We ran ωB97M-V/SMD//B3LYP-D4 on the second transition state in the aqueous cleavage of the Si-Ge bond of Si(OSiH3)2(GeH3)-GeH3 (a cluster model of SiGe under its native oxide) by water (3 further explicit waters, in pure water, direct path with no adduct; at this point: H transfer) and found that its central Si atomic charge (IAO) is 1.55 e and its IAO atomic charge on the departing Ge atom is -0.18 e.

We ran PBEsol at r2SCAN's lattice on a magnesium-on-hafnium substitution adjacent to a silicon-on-hafnium substitution (Mg_Hf–Si_Hf) in m-HfO2 (charge -2, C1 symmetry, local vibrational mode: the highest of 2, mainly a stretch of O-Si) (remark: its lab check passed, but had no case like this) and found that its harmonic vibrational frequency is 880 cm^-1.

We ran r2SCAN+rVV10 on Hf0.5Zr0.5O2:Ca (Pca2₁, 3.12% cation-site substitution, 1.56% of O sites vacant for charge balance) ((111) film, equibiaxial strain 0%, one SQS realization, cell contents Zr16Hf15CaO63) and found that its mean Ca charge state from Bader partitioning, positive for electron loss is 1.58 e, its mean Hf charge state from Bader partitioning, positive for electron loss is 2.73 e, its mean Zr charge state from Bader partitioning, positive for electron loss is 2.69 e and its mean O charge state from Bader partitioning, positive for electron loss is -1.36 e.

We ran a collision-limit estimate on ωB97M-V//PBE0-D3(BJ) on the gas-phase reaction Mo(NtBu)2Cl2 → Mo(NtBu)2Cl + Cl (remark: not checked against measurements) and found that its upper bound on log10(k∞/s⁻¹) at 200 °C is -26.5, its upper bound on log10(k∞/s⁻¹) at 300 °C is -18.7 and its upper bound on log10(k∞/s⁻¹) at 400 °C is -13.3.

When a Si atom (bonded to 4 O at 1.58 to 1.62 Å; 4.8 Å into the amorphous SiO2 from the interface) in a stack of SiO2/Si3N4 interface is calculated with HSE06 ΔSCF (remark: atoms' shifts narrowly missed their lab check; one small model of the interface; the frozen core made Si's shifts 12% too large in test molecules; includes this model's interface dipole), the ΔBE(Si 2p) vs. the amorphous Si3N4 interior mean is 1.31 eV.

When the reaction Cl* + H* → HCl(g) (recombinative desorption) at facing atoms of two dimer rows (Si-Cl and Ge-H) on otherwise unpassivated Si(001)-(2×1) (2.36 nm² supercell) is calculated with rev-vdW-DF2//r2SCAN+rVV10 (remark: r2SCAN+rVV10 missed its lab check on barriers; a state with two lone dangling bonds may have a lower, spin-polarized form), the activation barrier is 1.48 eV, the E_a,rev (from adsorbed products) is 0.07 eV and the E_a,overall incl. desorption (largest energy increase from any state to a later one) is 1.77 eV.

When m-phase ZrO2 (P21/c) with a germanium content of 18.8% of all cations (stress-free, Zr26Ge6O64 SQS supercell, one configuration) is calculated with DFT (r2SCAN) (remark: the monoclinic phase is strongly distorted), the average clamped static dielectric constant is 19.7, the smallest principal component of the clamped static dielectric tensor is 16.1, the ε_2^S (static, ε_1^S ≤ ε_2^S ≤ ε_3^S, principal values) is 19.6 and the highest principal static k value at fixed strain is 23.6.

We ran DFT (r2SCAN) on an O atom (bonded to 3 In and 1 Zn; 2.67 Å from the defect) at an O vacancy (charge +2; the missing O was bonded to 3 In and 1 Zn; nearest metals Zn at 1.9 Å, In at 2.1 Å, In at 2.4 Å, In at 2.9 Å and In at 3.3 Å) in amorphous In-Zn-O with In:Zn = 2:1 (remark: not checked against measurements; a learned potential made the glass; includes a lasting rearrangement of the glass; without the cell's charged background, about 0.2 eV higher per unit of positive charge; with the core hole its sign may differ) and found that its initial-state contribution to the O 1s binding energy shift from the average over O atoms in the defect-free film is 0.66 eV and its O 1s BE shift (initial state only, same atom, defective minus pristine) is 0.26 eV.

When an In atom (neighbours O at 2.10, 2.15, 2.15, 2.16 and 2.28 Å; nearest metal Ga at 3.01 Å; 2.02 Å from the defect) at an O vacancy (charge +1; the missing O was bonded to 2 In and 2 Ga; nearest metals Ga at 1.7 Å, In at 2.0 Å, In at 2.4 Å, Ga at 2.5 Å and Ga at 3.4 Å) in amorphous In-Ga oxide (In:Ga = 1:2) is calculated with DFT (r2SCAN) (remark: not checked against measurements; a learned potential made the glass; this method's Ga and In couplings were 30 to 70% too small in two measured radicals; the isotropic part lacks core polarization; this form is never the stable one in HSE06), the ¹¹⁵In isotropic hyperfine coupling constant is 1107 MHz, the principal hyperfine parameter A_ii of ¹¹⁵In (smallest in magnitude) is 1053 MHz, the principal hyperfine parameter A_ii of ¹¹⁵In (second largest in magnitude) is 1058 MHz and the ¹¹⁵In hyperfine coupling tensor principal component (largest in magnitude) is 1212 MHz.

When electron-impact production of Cl⁺ from gaseous CdCl with neutral Cd and 2 free electrons in the final state is calculated with r2SCAN-D4//ωB97X-D3(BJ) (remark: not checked against measurements), the minimum energy thermochemically required for the reaction at 0 K is 15.15 eV.

We ran PBE0-D3(BJ) on the gas-phase reaction InBr3(CO) → InBr3 + CO and found that its initial-state In-C bond length for the ligand that is lost is 2.613 angstrom, its cumulative Wiberg-Mayer bond order of the leaving ligand to the remaining fragment is 0.32, its relaxed force constant of the dissociating bond is 19 N/m, its q_Bader(leaving ligand) in the reactant is 0.05 e and its vertical bond dissociation energy, electronic energy only is 36 kJ/mol.

We ran r2SCAN+rVV10 on the reaction SbCl3(g) → SbCl2* + Cl* (dissociative adsorption) at the two atoms of one dimer (bare Si and bare Si) on otherwise Cl-covered Si(001)-2×1 (2.36 nm² cell) (remark: not checked against measurements) and found that its reactant adsorption energy (negative if bound) is -0.45 eV and its ΔE_rxn from the separated reactants to the product is -2.62 eV.

We ran PW6B95-D3(BJ)//ωB97X-D3(BJ) on the gas-phase ligand exchange Pt(MeCp)(CH3)3 + SiH3N(CH3)2 → Pt(N(CH3)2)(MeCp)(CH3)2 + SiH3CH3 (remark: not checked against measurements) and found that its reaction enthalpy ΔH_r (298 K) is 69.4 kJ/mol.

When the reaction [S]* + Hf(NMe2)4 → NMe2* + [S]Hf(NMe2)3* (Hf(NMe2)4 = tetrakis(dimethylamido)hafnium) at a full inhibitor layer of benzenethiol (bound by PhSH → C6H5* + S* + ½ H2; 2.0 per nm²) on bare W(110) slab (surface cell area 1.48 nm²) is calculated with rev-vdW-DF2//r2SCAN+rVV10 (remark: not checked against measurements; an unconfirmed saddle), the E_TS − E(separated reactants) is 0.95 eV and the transition-state energy relative to the adsorbed state is 1.81 eV.

We ran PBEsol + Boltzmann transport on aluminum adsorption system on bcc molybdenum (110) with one adsorbed atom per cell (periodic surface cell of 112 Å²) (remark: the same calculation in r2SCAN missed its lab check) and found that its complement of the specularity parameter, 1 - p (0 for specular scattering) is 0.369, its direction-averaged (ρ − ρ_bulk)·d per surface of a thick film is 3.78 μΩ cm nm, its thickness-normalised excess resistivity Δρ·d for one surface of a thick film, current in the [001] direction is 4.40 μΩ cm nm, its thickness-normalised excess resistivity Δρ·d for one surface of a thick film, current in the [1-10] direction is 3.15 μΩ cm nm, its cross section for diffuse scattering per defect is 29.2 Å² and its excess ρ·t over the clean surface for a normalized defect density of 1 nm⁻² is 3.00 μΩ cm nm.

We ran binary-encounter-Bethe (BEB) theory on Hartree-Fock orbitals with an ωB97M-V threshold on gaseous FeCpH(CO)2 (name: dicarbonyl(cyclopentadienyl)hydridoiron) (remark: not checked against measurements; Hartree-Fock's electronic state may differ from DFT's) and found that its Maxwellian electron-impact ionization rate coefficient at T_e = 2 eV is 9.2e-16 m³/s, its Maxwellian electron-impact ionization rate coefficient at T_e = 3 eV is 5.2e-15 m³/s, its Maxwellian electron-impact ionization rate coefficient at T_e = 5 eV is 2.7e-14 m³/s and its Maxwellian electron-impact ionization rate coefficient at T_e = 10 eV is 1.3e-13 m³/s.

We ran r2SCAN (VASP) on niobium replacing ruthenium at the intrinsic stacking fault on the (111) plane in Ru (Fm-3m) (remark: this method missed its lab check) and found that its change in fault energy per 1% of sites, estimated for a dilute random solid solution is 1.3 mJ/m².

When TiP-type AsZr (after r2SCAN structural relaxation) is calculated with HSE06 + Boltzmann transport with a constant mean free path (remark: the same calculation in r2SCAN missed its lab check), the single-band carrier concentration at 295 K from the absolute value of the mean R_H is 0.537 ×10²² cm⁻³ and the Hall-effect mobility at 295 K per nm of carrier mean free path is 4.10 cm²/(V s).

When the gas-phase ion-pair formation e⁻ + InBr3(thf) → InBr3⁻ + THF⁺ + e⁻ (thf: tetrahydrofuran) is calculated with B2GP-PLYP-D3(BJ)//ωB97X-D3(BJ) (remark: not checked against measurements), the minimum energy thermochemically required for the reaction at 0 K is 8.08 eV.

We ran ωB97M-V//r2SCAN+rVV10 on acetic acid adsorbed on bare rutile SnO2(110) (coverage 0.78 per nm², reacted: split into C2H3O2 (on Sn) and H (on O), 1 O-H bond opened) (remark: depends on the slab's thickness; other products may be lower) and found that its adsorption energy of the reacted state relative to the gas-phase molecule (negative if exothermic) is -3.30 eV.

When Al4La (I4/mmm) (after r2SCAN structural relaxation) is calculated with hybrid DFT (HSE06), the product of bulk resistivity and electron mean free path for current along a, with constant mean free path is 15.3 ×10⁻¹⁶ Ω m², the product of bulk resistivity and electron mean free path for current along c, with constant mean free path is 10.6 ×10⁻¹⁶ Ω m² and the ρλ product (constant mean free path, from the direction-averaged conductivity) is 13.3 ×10⁻¹⁶ Ω m².

When a missing O atom near the interface of noncrystalline Al2O3 with the β-Ga2O3(-201) surface (1.1 Å into the β-Ga2O3 from interface 1, total charge +1, reaction: H in the O vacancy → the vacancy + H on a nearby anion) is calculated with DFT (r2SCAN) (remark: one path at one site in one model; the products have a lower arrangement; only H's modes are counted; not checked against measurements), the zero-point vibrational energy (ZPVE) correction to the forward barrier height, with H is -0.064 eV, the forward-barrier shift from zero-point motion with deuterium is -0.045 eV, the ZPVE correction to the reverse reaction barrier with H is -0.164 eV, the change in reverse barrier height due to zero-point energy, D case is -0.116 eV, the zero-point vibrational energy (ZPVE) correction to the energy of reaction, with H is 0.100 eV and the ΔZPE of reaction for D is 0.071 eV.

When the fragmentation of gaseous InH(OH)2 into InH(OH) and OH⁻ upon electron capture is calculated with PBE0-D3(BJ)//ωB97X-D3(BJ) (remark: not checked against measurements), the minimum energy thermochemically required for the reaction at 0 K is 2.01 eV.

We ran r2SCAN+rVV10 on the etch step (*N)2(*NH)SiF + HF(g) + H2O(g) → (*N)2SiF2···*NH2 + H2O(g) (HF adding across the Si-N back bond (to *NH), with H2O as the proton's relay; biaxially strained by +4%) on β-Si3N4(0001) with 6.0 NH2 and 6.0 NH per nm² (1.62 nm² cell) (remark: the saddle covers only part of the step) and found that its ΔE_ZPE, adsorbed reactant to TS is -0.10 eV and its ΔE_ZPE of the transition state vs. separated reactants is 0.08 eV.